triclinic Y$_{6}$CoBr$_{10}$ (space group P-1, triclinic) by DFT (PBEsol) => volume 30.0 Å³ per atom
trigonal NaLiNb$_{2}$O$_{4}$ (space group P-3m1, trigonal) by DFT-LDA => electron effective mass 1.18 electron masses
rhombohedral LiYTe$_{2}$ (space group R3m, rhombohedral) by WC => calculated band gap 1.50 eV
tetragonal BaCu$_{2}$Se$_{2}$ (space group I4/mmm, tetragonal) by DFT (PBE) => elastic constant C33 91.01 GPa, elastic constant C44 13.16 GPa, Poisson's ratio (Hill average) 0.341, longitudinal speed of sound in a polycrystal 3.580 km/s, transverse speed of sound in a polycrystal 1.759 km/s, elastic Debye temperature 210.3 K
ZnPd$_{5}$Br$_{2}$, nanosheet by DFT (PBEsol) => calculated band gap 0.00 eV
SnSiGe2 (space group R3m) by PW91 => density of states within about 0.2 eV of the Fermi level 0.036 states/eV per atom
orthorhombic RuCoNi$_{2}$Al$_{5}$ (space group Pmm2, orthorhombic) by RPBE => density of states within about 0.2 eV of the Fermi level 0.712 states/eV per atom, spin polarisation near the Fermi level -16.66 %, largest spin moment on one atom 1.078 μB
InVP2Br2 (space group P-6m2), +1% equibiaxial strain in (0001) by DFT-LDA => calculated band gap 0.00 eV
cubic BiFeTe$_{3}$ (space group Pm-3m, cubic) by DFT-LDA (remark: doubtful) => formation energy 0.24 eV per atom
orthorhombic MgZnHgTe$_{3}$ (space group Imm2, orthorhombic), (001) plane strained biaxially by -2% by r2SCAN meta-GGA => lattice constant a 4.415 Å, lattice constant b 4.431 Å, lattice constant c 19.64 Å, density 5.818 g/cm³, mean distance to the nearest neighbour 2.722 Å, shortest distance from Hg to its first shell of neighbours 2.818 Å
orthorhombic VNCl (space group Cmmm, orthorhombic) by PET-OMat-S (machine-learned potential) => shear modulus (Hill average) 66.81 GPa, Young's modulus (Hill average) 168.8 GPa
tetragonal yttrium orthoaluminate (YAlO$_{3}$) (space group I4/mcm, tetragonal) by SevenNet-0+D3(BJ) (machine-learned potential) => energy relative to the R-3c structure 14.73 meV/atom